With DFT-r2SCAN, we obtain for monoclinic Sn2Cr3Se6 (C2/m, #12) an occupied Se 4p band centre relative to EF of -3.63 eV.

Calculations on orthorhombic LiSb3O4Br2 (Amm2, #38) with DFT-r2SCAN yield a pressure coefficient of the band gap dE_g/dP of -26.5 meV/GPa, a theoretical volumetric deformation potential of the energy gap of 1.24 eV, a theoretical volume deformation potential of the minimum direct band gap of -1.43 eV and a bulk modulus under hydrostatic loading of 46.8 GPa.

Calculations on orthorhombic La2SeS2 (Immm, #71) with r2SCAN+rVV10 yield a distance to the convex hull of 111 meV per atom, a cohesive energy of 5.84 eV/atom and a density of 4.24 g/cm3.

Calculations on rhombohedral AuAg3Mg4 (R-3m, #166) with DFT-r2SCAN yield a mean net atomic charge of Mg from Bader analysis of 1.57 e, a mean net atomic charge of Ag from Bader analysis of -1.37 e and a mean net atomic charge of Au from Bader analysis of -2.17 e.

With DFT-r2SCAN, we obtain for orthorhombic copper(II) tantalate (Pmmm, #47) a ΔEf of -2.57 eV/atom.

Calculations on tetragonal ZrLaKO4 (P-421m, #113) with DFT-r2SCAN yield a size of the La NMR quadrupolar coupling CQ of 57.3 MHz, a highest ν_NQR(La) of 11.8 MHz, a zz component of the Zr electric-field-gradient tensor in its principal axis system of 3.92 ×10²¹ V/m², an electric field gradient asymmetry η at the zirconium nucleus of 0.31, a size of the Zr NMR quadrupolar coupling CQ of 16.7 MHz and a highest ν_NQR(Zr) of 4.92 MHz.

With DFT-r2SCAN, we obtain for orthorhombic Al9Ir3Ba2 (Cmcm, #63) an interband part of Im ε(ω) at a photon energy of 3 eV of 17 and an interband part of Im ε(ω) at a photon energy of 5 eV of 9.6.

Calculations on Pr2NiGa12 (P4/nbm) with DFT-r2SCAN yield a rigidity modulus of 52.7 GPa, an E of 129 GPa, a lateral contraction ratio ν of 0.23, a density of 7.00 g/cm3, a bulk modulus under hydrostatic loading of 78.3 GPa and a universal anisotropy of 0.09.

Calculations on monoclinic Zn7Cu3 (C2/m, #12) with DFT-r2SCAN yield a mean net atomic charge of Cu from Bader analysis of -0.18 e and a mean net atomic charge of Zn from Bader analysis of 0.08 e.

Calculations on cubic LuKCs2I6 (Fm-3m, #225) with r2SCAN+rVV10 yield a ΔEf of -1.67 eV/atom.

Calculations on triclinic C10H20MnO12 (P-1, #2) with r2SCAN+U+rVV10 yield a pressure coefficient of the band gap dE_g/dP of -42.0 meV/GPa, a theoretical volumetric deformation potential of the energy gap of 0.88 eV, a theoretical volume deformation potential of the minimum direct band gap of 0.88 eV, a normalized volume derivative of the magnetic moment, (V/M)(dM/dV) of 0.00 and a bulk modulus under hydrostatic loading of 20.9 GPa.

With r2SCAN+rVV10, we obtain for monoclinic C20H12B2Br2 (P21/c, #14) a mean net atomic charge of C from Bader analysis of -0.17 e, a mean net atomic charge of H from Bader analysis of 0.05 e, a mean net atomic charge of B from Bader analysis of 1.98 e and a mean net atomic charge of Br from Bader analysis of -0.64 e.

With DFT-r2SCAN, we obtain for cubic Ta3Zr3N (Fd-3m, #227) (remark: metallic, and in good metals electrons carry most of the heat) a B/G of 2.87, a vl of 4.63 km/s, a S-wave velocity VS of 2.26 km/s, a mean sound velocity vm of 2.53 km/s, a Debye characteristic temperature of 288 K and a glass limit of κ_lat of 0.74 W/m-K.

Calculations on LaY12Co6 (Im-3) with DFT-r2SCAN yield a Co–Co nearest-neighbor distance of 2.19 angstrom, a distance between the nearest yttrium and cobalt atoms of 2.71 angstrom and a distance between the nearest lanthanum and yttrium atoms of 3.63 angstrom.

Calculations on trigonal NpAgNaCl6 (P-31c, #163) with r2SCAN+rVV10 yield an effective mass of electrons of 26.00 m_e.

Calculations on orthorhombic PdFe2P (Cmcm, #63) with DFT-r2SCAN yield a total magnetic moment per atom of 0.00 μ_B/atom.

Calculations on monoclinic Zn2RhSr2 (C2/m, #12) with DFT-r2SCAN yield a rigidity modulus of 17.5 GPa, an E of 45.7 GPa, a lateral contraction ratio ν of 0.30, a density of 5.31 g/cm3, a bulk modulus under hydrostatic loading of 37.8 GPa and a universal anisotropy of 0.44.

With r2SCAN+rVV10, we obtain for orthorhombic MnBa2Se3 (Cmcm, #63) (remark: elastically unstable) a second-order elastic constant C44 of -2.3 GPa, a second-order elastic constant C55 of 23.7 GPa and a second-order elastic constant C66 of 26.2 GPa.

With DFT-r2SCAN, we obtain for tetragonal KGe (potassium monogermanide) (I41/acd, #142) a B/G of 1.61, a vl of 3.30 km/s, a S-wave velocity VS of 1.93 km/s, a mean sound velocity vm of 2.14 km/s, a Debye characteristic temperature of 202 K and a glass limit of κ_lat of 0.40 W/m-K.

Calculations on hexagonal AgHf6As2 (P-62m, #189) with DFT-r2SCAN yield a second-order elastic constant C11 of 227 GPa, a second-order elastic constant C12 of 90.2 GPa, a second-order elastic constant C13 of 110 GPa, a second-order elastic constant C33 of 176 GPa and a second-order elastic constant C44 of 88.0 GPa.

Calculations on trigonal HfP2O6F2 (P-3m1, #164) with r2SCAN+rVV10 yield a zz component of the O electric-field-gradient tensor in its principal axis system of 9.71 ×10²¹ V/m², an electric field gradient asymmetry η at the oxygen nucleus of 0.15, a size of the O NMR quadrupolar coupling CQ of 6.01 MHz, a highest ν_NQR(O) of 1.79 MHz, a zz component of the F electric-field-gradient tensor in its principal axis system of 17.1 ×10²¹ V/m² and an electric field gradient asymmetry η at the fluorine nucleus of 0.00.

Calculations on monoclinic Al5Ag13 (Pm, #6) with DFT-r2SCAN yield a mean net atomic charge of Ag from Bader analysis of -0.39 e and a mean net atomic charge of Al from Bader analysis of 1.01 e.

With DFT-r2SCAN, we obtain for monoclinic Au2Cu3La2 (C2/m, #12) a width of the hyperbolic region of 0.00 eV and an average interband contribution to Im(ε) in the 800–2500 nm range of 44.

Calculations on C5H3NO5 (C2/c) with r2SCAN+rVV10 yield a zz component of the N electric-field-gradient tensor in its principal axis system of -1.46 ×10²¹ V/m², an electric field gradient asymmetry η at the nitrogen nucleus of 0.82, a size of the N NMR quadrupolar coupling CQ of 0.724 MHz and a highest ν_NQR(N) of 0.691 MHz.

Calculations on tetragonal Ga4PdIr3La2 (P-4m2, #115) with DFT-r2SCAN yield a real part of the dielectric constant at a wavelength of 633 nm of 0.54 and an ε″(633 nm) of 16.

Calculations on Y8Bi3Te4Se (R-3m) with r2SCAN+rVV10 yield a maximum ρλ over the transport axes of 28.9 ×10⁻¹⁶ Ω m².

Calculations on orthorhombic CrTiB3 (Cmcm, #63) with DFT-r2SCAN yield an average volume per atom of 8.5 Å³/atom.

Calculations on triclinic AuCu3S2 (P1, #1) with DFT-r2SCAN yield an electron effective mass along an axis tilted 9 degrees from [011] of 0.26 m_e, a me* at 11° from the (100) plane normal of 0.39 m_e and an electron effective mass along an axis tilted 13 degrees from [01−1] of 2.0 m_e.

With r2SCAN+U, we obtain for triclinic CaV2P4O14 (P-1, #2) an average volume per atom of 12.1 Å³/atom.

Calculations on orthorhombic Au8Pd2Mg (Immm, #71) with DFT-r2SCAN yield a size of the Pd NMR quadrupolar coupling CQ of 16.4 MHz and a highest ν_NQR(Pd) of 4.92 MHz.

Calculations on tetragonal AuTaHf2 (P4/mmm, #123) with DFT-r2SCAN yield a Hf 5d projected DOS at the Fermi level (states/eV per Hf atom) of 0.71, a Ta 5d projected DOS at the Fermi level (states/eV per Ta atom) of 1.04 and an Au 5d projected DOS at the Fermi level (states/eV per Au atom) of 0.10.

With r2SCAN+rVV10, we obtain for Rb2LiYBr6 elpasolite (Fm-3m) a ΔEf of -2.03 eV/atom.